* WMn2Ge in P4/mmm, +2.25% biaxial strain in the (001) plane, other dimensions held: DFT-r2SCAN density of electronic states g(E) within roughly 0.2 eV on either side of the Fermi level 0.320 states/eV per atom, average v_F 3.962 10⁵ m/s, E_strain 22.51 meV per atom, average in-plane stress (σ_xx + σ_yy)/2 (tensile > 0) 12.35 GPa
* Cu6SbSn in P-6m2: HISS density of electronic states g(E) within roughly 0.2 eV on either side of the Fermi level 0.158 states/eV per atom